zinc-blende GaAs, complex of oxygen substituting for arsenic and magnesium substituting for gallium, most favourable atomic arrangement for each defect charge | DD-r2SCAN | lowest of the three principal elastic dipole components, charge -2, Fermi level pinned to the VBM (positive = lattice dilation): -11.7 eV | intermediate principal component of the defect elastic dipole in charge state -2, Fermi energy at the valence-band maximum, positive for a defect that expands the host: -10.7 eV | largest principal value of the elastic dipole tensor in charge state -2 with the Fermi level at the VBM (positive for lattice expansion): 2.8 eV